| crystal | symmetry | case | theory | remark | result |
|---|---|---|---|---|---|
| rutile GeO2 (P42/mnm) containing 2.2×10²¹ cm⁻³ substitutional Ta on Ge sites (6.25% site fraction) | - | periodic dopants in the neutral charge state, lattice vectors of the r2SCAN-relaxed undoped host, spin-orbit effects omitted | LAK on r²SCAN geometries | not checked against measurements | mean energy of the minority-spin Ta d level in the conduction band (above the valence band edge) 5.50 eV; bottom of the minority-spin Ta d level in the conduction band (above the valence band edge) 5.01 eV; top of the minority-spin Ta d level in the conduction band (above the valence band edge) 5.96 eV; filling of the minority-spin Ta d level in the conduction band 0.0 %; share on Ta of the minority-spin Ta d level in the conduction band 61 % |
| CH4* → CH3* + H* on Al/Rh-terminated RhAl(110) with 7.9 CH3/nm² preadsorbed | - | 1.01 nm² of surface per periodic cell | rev-vdW-DF2 | this method missed its lab check on clean surfaces' barriers | activation barrier from the adsorbed reactant 1.94 eV; reverse activation barrier from the separately adsorbed products 0.48 eV; energy of the transition state relative to the gas-phase reactant 1.82 eV; energy of the transition state less that on the clean surface, both relative to the gas 1.13 eV |
| Si(111) surface with all other sites capped by H | - | band of the symmetric Si-H stretch of SiH2 bonded to two Si (one mode per cell) at the reacting site after the step Si2H6(g) → Si2H5* + H* (at two neighbouring top atoms (bare Si and bare Si)), cell covering 1.2 square nanometres | GGA-PBEsol | the product may have lower forms | harmonic wavenumber 2108 cm-1 |
| an N vacancy near the interface of Al2SiO5 on GaN(0001) | - | 3.5 Å into the GaN from interface 2, the N face, (000-1), of GaN against Al2SiO5, at a site bonded to 4 Ga | HSE | one site in one model; a metastable level; this method missed its lab check | vertical level above valence band of GaN (charge 0 to -1) 3.92 eV; relaxation energy after the vertical transition (charge 0 to -1) 0.80 eV; vertical level above valence band of GaN (charge -1 to 0) 2.28 eV; relaxation energy after the vertical transition (charge -1 to 0) 0.84 eV; mass-weighted displacement ΔQ between the charge states (0/-1) 3.4 amu^½ Å |
| Ga-Zn-O in the amorphous phase (Ga:Zn at. ratio 5:1) | - | O atom (of a hydroxyl; neighbours Ga at 1.84 Å (which has 4 O), Zn at 2.08 Å (4 O); H at 0.981 Å; 0.98 Å from the defect) at interstitial H (charge +1; as a hydroxyl; nearest metals Ga at 2.4 Å, Zn at 2.5 Å, Ga at 3.0 Å, Ga at 3.1 Å and Ga at 3.2 Å) | HSE06 on r²SCAN geometries | such values missed their lab check; a learned potential made the glass | quadrupole coupling C_Q of ¹⁷O -6.04 MHz; field-gradient asymmetry η 0.66 |
| In-Ga-Zn oxide (amorphous, 1:1:4 metal atomic ratio) | - | Zn atom (neighbours O at 1.88, 1.92 and 2.03 Å; nearest metal Zn at 2.64 Å; 1.77 Å from the defect) at an O vacancy with one H 2.3 Å away (charge 0; as H on metal; the missing O was bonded to 1 In and 3 Zn; the metals nearest to the vacant site are Zn at 1.7 Å, Zn at 1.8 Å, Zn at 1.8 Å, In at 2.3 Å and Ga at 3.6 Å) | HSE06 on r²SCAN geometries | a learned potential made the glass; it may ionize in a larger cell; this form is never the stable one in HSE06 | net s spin on the atom (in its PAW sphere) 0.031 electrons; net p spin on the atom (in its PAW sphere) 0.047 electrons; net d spin on the atom (in its PAW sphere) 0.013 electrons |
| Ga2O3 in the amorphous phase | - | Ga atom (bonded to 4 O at 1.83 to 1.96 Å), sample 7, generated by quenching, no defect introduced | HSE06 on r²SCAN geometries | such values missed their lab check; a learned potential made the glass | quadrupole coupling C_Q of ⁷¹Ga 23.4 MHz |
| gas-phase dissociative electron attachment e⁻ + MoCl4(thf)2 → MoCl3(thf)2 + Cl⁻ | - | thf: tetrahydrofuran | ωB97M-V//ωB97X-D3(BJ) | not checked against measurements | thermochemical threshold energy at 0 K -0.75 eV |
| CH3C(CH)OH(ads) on RuAl(110) with Al/Ru termination | - | - | rev-vdW-DF2 | - | O-H bond length within the adsorbate 0.99 Å |
| F-terminated α-cristobalite SiO2(101) (4.9 F nm⁻²) | - | etch step (*O)2SiF2 + CF3(g) → (*O)SiF2(CF3) + *O• (CF3• breaking the Si-O back bond, from the Si side; once the site has reacted with 1 HF), computational cell spanning 1.63 nm² in the surface plane | transition-state theory on r²SCAN+rVV10 | this method missed its lab check on barriers; a lower path may exist; semilocal DFT tends to lower or remove radicals' barriers | log10 of the rate of crossing the barrier in s⁻¹ (from the gas at 1 Torr, per free site, 25 °C) -39.6; log10 of the rate of crossing the barrier in s⁻¹ (from the gas at 1 Torr, per free site, 250 °C) -21.8; log10 of the rate of crossing the barrier in s⁻¹ (from the gas at 1 Torr, per free site, 600 °C) -12.1; log10 of the rate constant of crossing the barrier in s⁻¹ (from the adsorbed state, 25 °C) -32.1; log10 of the rate constant of crossing the barrier in s⁻¹ (from the adsorbed state, 250 °C) -13.3 |
| the reaction chd* → cyclo[CH2CHCHCHCHCH]* + H* on Si/Ti-terminated Ti5Si3(0001) | - | chd: 1,3-cyclohexadiene | RPBE//rev-vdW-DF2 | the program warned about an electronic state | activation barrier from the adsorbed reactant 0.78 eV; energy of the transition state relative to the gas-phase reactant -0.14 eV |
| zinc-blende CdTe | F-43m | vacancy of Cd next to a vacancy of Te, charge 0, atom: Cd with 4 Te at 2.79 to 2.87 Å, 4.5 Å from the defect | HSE06 ΔSCF on r²SCAN geometries | such values missed their lab check, which had only other elements | core-level Cd 3d binding-energy shift (relative to the perfect crystal) -0.26 eV |
| N diffusion along the Σ5 (210)[001] symmetric tilt grain boundary in fcc Au | - | - | GGA-PBEsol | the same calculation in r2SCAN missed its lab check; may depend on the cell's width | activation energy including any defect formation (along [1-20]) 0.55 eV; activation energy in the easiest direction minus the bulk's -0.28 eV; activation energy in the easiest direction minus the bulk's, plus the segregation energy -1.01 eV |
| reaction Ru(acac)2(CO)2* → Ru(acac)(CO)2* + acac* on Ru(10-15) precovered with 1.2 acac per nm² | - | 1.69 nm² cell, acac: acetylacetonate | r²SCAN+rVV10//rev-vdW-DF2 | the same calculation in rev-vdW-DF2 missed its lab check on clean surfaces' barriers; the clean surface was searched harder than the layer; DFT didn't follow the whole path; it binds differently on the clean surface; the clean surface's value is doubtful | energy of the transition state less that on the clean surface, both relative to the gas 0.97 eV |
| substitutional P_Hf defect at the (010) 180° domain wall of Pca2_1 Hf0.5Zr0.5O2 | - | Pbca-type DW (tetragonal-mode reversal, no polar-layer shift), alternating (001) cation planes, charge state +1, defect site (0, 0, 0) of the nonpolar parent, 53 Å² of DW per defect, DW migration with O crossing the cation plane | PBEsol on r²SCAN+rVV10 geometries | not checked against measurements; the defect partly reverses its neighbours; a lower path may be missing; uncorrected for its images' field, which can attract the wall | barrier for the wall to step through the defect (easier direction) 0.823 eV; barrier for the wall to step through the defect (harder direction) 1.041 eV; highest overall climb for the wall to pass the defect (easier direction) 1.423 eV; highest overall climb for the wall to pass the defect (harder direction) 1.423 eV |
| germanium vacancy close to the interface between SiO2 and Si0.5Ge0.5(001) strained to the Si lattice constant | - | z = 6.4 Å into Si0.5Ge0.5, with z = 0 at interface 1, site surrounded by 2 Ge and 2 Si nearest neighbours | HISS | one site in one model; shallow levels aren't counted; a nearby site is lower; a lower state of another sort isn't counted | stable charge with the Fermi level at the VBM of Si0.5Ge0.5 0.00 e; stable charge with the Fermi level at the CBM of Si0.5Ge0.5 -2 e |
| Hf0.5Zr0.5O2/SiO2/Si(001) | - | Si atom (bonded to 1 H at 1.59 Å and 3 Si at 2.33 to 2.34 Å; bonded to the added H; 7.0 Å into the Si from the Si/SiO2 interface at the channel's upper face) at interstitial H (charge +1; 7.8 Å into the Si from the Si/SiO2 interface at the channel's lower face) in a stack | HSE | one small model of the interface | intrinsic-atomic-orbital (IAO) charge of Si (ground state) 0.22 e |
| clean InP(110) | - | reaction AsH2C(CH3)3(g) → AsHC(CH3)3* + H* (dissociative adsorption; AsHC(CH3)3 goes to the In atom and H to the P atom) at two top atoms that face each other across a trough (bare In and bare P), 1.47 nm² cell | r²SCAN+rVV10 | charges from the smooth valence density | total Bader charge of the atoms that came from the gas (at the transition state) -0.09 e; total Bader charge of the atoms that came from the gas (with the products adsorbed) -0.65 e |
| reaction Co(Me-amd)2(g) + 8 H2O(g) → Co(s) + 4 CO2(g) + 4 HCN(g) + 15 H2(g) | - | Me-amd: N,N'-dimethylacetamidinate | ωB97M(2) with measured sublimation enthalpies | the same calculation in ωB97M-V missed its lab check | reaction enthalpy at 298 K 7.92 eV |
| initially bare cubic TaN(100), after adsorbing 15.6 O per nm² | - | reaction H2O(g) → O(surface) + H2(g), 0.77 nm² cell | r²SCAN+rVV10 | not checked against measurements; a rebuilt layer, which a real surface needn't reach; r2SCAN+rVV10's magnetism here may be an artefact; the slab may be too thin; the starting surface has a lower form | mean reaction energy (from zero up to this coverage) -1.89 eV |
| an O vacancy with added 2 H near the interface of amorphous SiO2 on β-Ga2O3(-201) | - | 1.0 Å into the β-Ga2O3 from interface 1 | r²SCAN | one site in one model; a metastable level in HSE06; the passivant doesn't stay bonded at the defect; includes a wider rearrangement of the stack; the same calculation in HSE06 missed its lab check | transition level above valence band of β-Ga2O3 (+4/+3) 2.52 eV |
| hydroxylated rutile SnO2(110), 4.7 OH_t and 4.7 OH_b per nm² | - | C atom (in CH4InO; bonded to 3 H and In) of the adsorbed product of the step O-InMe2* + H2O → O-InMe(OH)* + CH4 (earlier: InMe3 binds at O-H and loses Me as CH4), adsorbate coverage of 0.78 per nm² | PBEsol ΔSCF on r²SCAN+rVV10 geometries | not checked against measurements; the product may have lower forms | core-level C 1s binding-energy shift (relative to C bonded to 3 H and In in gaseous InMe3) 0.37 eV |
| In-Ga-Zn oxide (amorphous, 3:1:2 metal atomic ratio) | - | O atom (bonded to 1 In and 2 Ga; 2.64 Å from the defect) at an O vacancy holding one H (charge -1; as H on metal; the missing O was bonded to 1 In, 1 Ga and 2 Zn; nearest metals Ga at 2.0 Å, Zn at 2.1 Å, Zn at 2.1 Å, In at 2.5 Å and Ga at 3.3 Å) | LAK on r²SCAN geometries | such values missed their lab check; a learned potential made the glass; it may ionize in a larger cell; metals trap two of the electrons, and in HSE06 such forms are almost never as stable as charge +1 | quadrupole coupling C_Q of ¹⁷O 4.27 MHz |
| non-centrosymmetric orthorhombic Pca21 Hf0.5Zr0.5O2 co-substituted with N on 1.56% of the anion positions and F on 1.56% of the anion positions | - | unstressed, a single quasi-random Hf16Zr16O62NF supercell, uniform P reversal in which polar and spacer layers trade places | r²SCAN | not checked against measurements; another path to the same state is lower | switching barrier 81.2 meV per formula unit |
| SiC | F-43m, no. 216 | S replacing C at a full screw dislocation, Burgers vector 1/2⟨110⟩, line along ⟨110⟩, core structure: glide set, reconstructed with a double period, one defect per 12.3 Å of line | r²SCAN | - | distance from S to its nearest atom (at the core, charge +2) 2.10 Å; Löwdin charge of S (at the core, charge +2) -0.03 e; distance of its best site from the core's centre (charge +2) 3.0 Å; excess Voronoi volume of its best site in the clean core (charge +2) 4.6 % |
| initially bare GaAs(110), after adsorbing 3.0 F per nm² | - | reaction HF(g) → F(surface) + 1/2 H2(g), 1.35 nm² cell | r²SCAN+rVV10 | this method missed its lab check on metals; a rebuilt layer, which a real surface needn't reach | mean reaction energy (from zero up to this coverage) -0.83 eV |
| Al2O3 on InGa3Zn2O8 (both amorphous) | - | Al atom (bonded to 5 O at 1.79 to 2.12 Å; bonded to the added O; 2.7 Å into the amorphous Al2O3 from the interface) at interstitial O (charge 0; 2.9 Å into the amorphous Al2O3 from the interface) in a stack | r²SCAN ΔSCF on HSE06 geometries | atoms' shifts narrowly missed their lab check; one small model of the interface; includes a wider rearrangement of the stack; the frozen core made Al's shifts 12% off in test molecules | core-level Al 2p binding-energy shift (relative to the mean line inside the amorphous Al2O3 without the defect) -0.07 eV |
| amorphous SiO2 on amorphous InGaZnO4 (model 2) | - | In atom (bonded to 5 O at 2.06 to 2.23 Å; 3.0 Å from the defect's centre; 0.3 Å into the amorphous InGaZnO4 from the interface) at an O vacancy with added 2 H (charge +4; 0.2 Å into the amorphous SiO2 from the interface) in a stack | HSE06 ΔSCF | atoms' shifts narrowly missed their lab check; one small model of the interface; atoms move off their sites; the passivant doesn't stay bonded at the defect | core-level In 3d binding-energy shift (relative to the mean line inside the amorphous InGaZnO4 without the defect) 1.93 eV |
| amorphous In-Zn oxide (In:Zn = 1:3) | - | Zn atom (bonded to 4 O; to 3 O without the defect; 3.92 Å from the defect) at interstitial H (charge +1; as a hydroxyl; nearest metals Zn at 2.4 Å, Zn at 2.5 Å, In at 2.6 Å, In at 2.9 Å and Zn at 2.9 Å) | r²SCAN | not checked against measurements; a learned potential made the glass; includes a lasting rearrangement of the glass; without the cell's charged background, about 0.2 eV higher per unit of positive charge; with the core hole its sign may differ | initial-state Zn 1s binding-energy shift (relative to its element's mean in the defect-free film) 0.37 eV; initial-state Zn 1s binding-energy shift (relative to the same atom without the defect) -0.44 eV |
| Mg3CdTe4 | P-43m | Cr on Cd's site, an ordered alloy, with the pure elements as reservoirs | rev-vdW-DF2 with HSE06 band edges | not checked against measurements | formation energy with Fermi level in mid gap 1.65 eV; most stable charge with Fermi level in mid gap 0.00 e |
| In-Zn-O in the amorphous phase (In:Zn at. ratio 1:2) | - | O atom (bonded to 2 In and 2 Zn; 3.33 Å from the defect) at an O vacancy holding one H (charge -1; as H on metal; the missing O was bonded to 5 Zn; nearest metals Zn at 1.8 Å, Zn at 1.9 Å, Zn at 2.1 Å, Zn at 2.2 Å and Zn at 2.3 Å) | r²SCAN | not checked against measurements; a learned potential made the glass; it may ionize in a larger cell; metals trap two of the electrons, and in HSE06 such forms are almost never as stable as charge +1; without the cell's charged background, about 0.2 eV higher per unit of positive charge; with the core hole its sign may differ | initial-state O 1s binding-energy shift (relative to its element's mean in the defect-free film) 0.26 eV; initial-state O 1s binding-energy shift (relative to the same atom without the defect) 0.02 eV |
| bilayer of GaSe-type Ga2SSe (S-Ga-Ga-Se from the bottom) on PtSe2 midway between AbC AbbA and AbC BccB stacking | - | stacking written from the bottom layer up, anion sites capitalized, lattice mismatch fully accommodated by strain | r²SCAN+rVV10 | not checked against measurements | energy relative to AbC AbbA stacking 15.88 meV per unit cell; interlayer spacing between the facing atomic planes 3.281 Å; electrostatic potential step (vacuum above minus below) 311.3 mV |